When a surface Zn atom (bonded to 3 O, and to O of the adsorbate; 1.2 Å below the adsorbate-free surface's top heavy atom) beside the adsorbed product of the step O-Sn(NMe2)3* + H2O → O-Sn(NMe2)2(OH)* + HNMe2 (earlier: Sn(NMe2)4 binds at O-H and loses NMe2 as HNMe2) on hydroxylated (0001) surface of wurtzite ZnO with 5.6 bridging OH groups per nm² (0.92 nm⁻² coverage) is calculated with r²SCAN+rVV10 (remark: the slab has an unscreened polarization field; the product may have lower forms), the shortest bond length Zn-O is 1.97 Å, the longest bond length Zn-O is 2.01 Å and the bond length Zn-O (to the adsorbate) is 2.02 Å.